First-principles data

| Crystal | Space group | Functional | Remark | LaScO3–YScO3 mixing energy (Pnma endmembers as reference) [meV per atom] |
|---|---|---|---|---|
| LaY3Sc4O12 | Pm | HSEsol | doubtful: it includes the strain energy of another functional's geometry | 8.527 |